Formula	Space group	Theory	Result
NiTlRbBr6	P312, no. 149	r²SCAN+U+rVV10	μ_0M_s 0.076 T
LiSO3Br	C2/m, no. 12	r²SCAN+rVV10	average Bader volume of Li 3.2 Å^3; average Bader volume of S 5.4 Å^3; average Bader volume of Br 36.8 Å^3; average Bader volume of O 17.9 Å^3
In2BaGe	Cmcm, no. 63	r2SCAN	shortest In–Ge bond length 2.70 Å; shortest Ba–In bond length 3.58 Å
Ga2Th3	P4/mbm, no. 127	r2SCAN	plasma frequency ω_p 2.96 eV; RMS Fermi velocity 3.04 ×10⁵ m/s; resistivity–mean free path product (ρλ) 18.6 ×10⁻¹⁶ Ω m²; lowest Drude plasma frequency 2.95 eV; plasma frequency along the direction where it is highest 2.98 eV; ρλ product along the best axis 18.5 ×10⁻¹⁶ Ω m²
MgLa2CaO	P4/mmm, no. 123	r²SCAN+rVV10	shortest Ca–O bond length 2.44 Å; shortest La–O bond length 2.57 Å; shortest La–Mg bond length 3.54 Å
PdNiY	Imma, no. 74	r2SCAN	theoretical band gap 0.00 eV
Ga5Cu5Ca2	Pmmm, no. 47	r2SCAN	volume 16.3 Å³/atom
PaRb2F6	P42/mnm, no. 136	r2SCAN	electron DOS mass m_de 0.46 m_0; N_C (300 K) 7.8e+18 cm⁻³; energy distance to the next-lowest conduction band with the same spin orientation 0.18 eV; energy distance to the bottom of the conduction band of opposite spin 0.05 eV; m*_DOS,h 23 m_0; VB effective density of states at 300 K 2.9e+21 cm⁻³